Computed values

- Cr4NbTa3B8 (Cm): MACE-MPA-0 (machine-learned potential) volume 10.0 Å³ per atom
- CrOF3 (P41): r2SCAN maximum site-projected spin moment 0.927 μ_B
- TiSr6O8 (Fm-3m): vdW-DF-cx computed largest eigenvalue gap in the neighborhood of the Fermi level 3.349 eV, computed electronic gap between occupied and empty levels 3.349 eV
- CuRh3Mg4 (I4/mmm), (100) slab, film 8.7 angstroms in thickness: PBEsol surface energy 1.54 J/m2
- Ga2BN3 (Imm2), neutral Ga-on-B antisite, 30-atom cell, from the pure elements: PET-OMat-S (machine-learned potential) E_f 0.98 eV
- In2SrI4 (C2/m): SevenNet-0 (machine-learned potential) lowest ω_opt(Γ) (< 0 if imaginary) 20.33 cm⁻¹
- LuPo (Fm-3m): vdW-DF2 D(E) averaged from about 0.4 eV below to about 0.4 eV above EF 0.777 states/eV per atom
- Cr3Si-type Nb3Si, substitutional Hf impurity at the Nb site (HfNb), 1-in-24 replacement: optB86b-vdW D(E) averaged from about 0.4 eV below to about 0.4 eV above EF 1.089 states/eV per atom
- CdAl5Co6Si3 (C2/m), closely spaced impurity pair: HSE06 D(E) averaged from about 0.4 eV below to about 0.4 eV above EF 0.455 states/eV per atom
- Ca4Mg (P-421c), (001) surface, 15.4 Å film: r2SCAN surface energy 0.62 J/m2
- ZnHg2Cd2Te5 (I-4m2): SevenNet-l3i5 (machine-learned potential) volume 35.2 Å³ per atom
- InAg3Ca (I4mm), (100) slab, film 4.1 angstroms in thickness: r2SCAN average distance from each atom to its closest neighbor 2.845 Å, distance between the top and bottom atomic planes of the slab 3.480 Å, minimum interatomic distance 2.759 Å
- TiPt3NiSi3 (Cmm2): HSE03 D(E) averaged from about 0.4 eV below to about 0.4 eV above EF 0.394 states/eV per atom
- AlZn (P4/nmm), (100) slab, film 9.8 angstroms in thickness: optB88-vdW workfunction 4.29 eV
- vysotskite (PdS) (P42/m), Br substituting for S, 1 in 16: r2SCAN unit-cell parameter a 6.512 Å, unit-cell parameter c 6.670 Å, ⟨dNN⟩ (dopant site, 4-fold coordination) 2.504 Å, relative change in mean atomic volume 1.711 %
- Al4Ga2N3P3 (Cm), neutral missing N atom (VN) (site 2 of 3), 24-atom cell, chemical potentials of the pure elements: r2SCAN+D3(BJ) E_f 3.93 eV
- Ni2PtFe2Mn (P4mm), (110) slab, film 7.4 angstroms in thickness: N12 (remark: not the ground state) workfunction 4.38 eV
- PdZn5 (Amm2): HSE06 D(E) averaged from about 0.4 eV below to about 0.4 eV above EF 0.227 states/eV per atom
- ZnHf5 (P4/mmm): LDA computed VBM–CBM gap 0.00 eV
- SnAg2Sb (P21/m), neutral Sn antisite on the Ag site (SnAg) (site 1 of 2), periodic cell with 32 atoms: HISS D(E) averaged from about 0.4 eV below to about 0.4 eV above EF 0.325 states/eV per atom
- NiPt3Co3 (R3m), (11-20) slab, film 5.3 angstroms in thickness: r2SCAN net magnetization 1.13 Bohr magnetons per atom
- BaCu8P4 (P-1), (100) surface, 5.0 Å film: PET-OMat-S (machine-learned potential) surface energy 1.01 J/m2
- Pt2PdGe (C2/m): HSE06 D(E) averaged from about 0.4 eV below to about 0.4 eV above EF 0.193 states/eV per atom
- TlCO2H (Pnna), (001) slab, film 11.7 angstroms in thickness: HISS+SOC conduction band minimum below the vacuum level 3.01 eV